First-principles data

We ran r2SCAN on ScAlO₃ (space group Cm) and found that its mean distance from the Sc site to its first shell of neighbours is 2.079 Å.

When Sc₄Se₃Te₃ (space group Cm) is calculated with PBE+D3(BJ), the mean distance from the Sc site to its first shell of neighbours is 2.808 Å.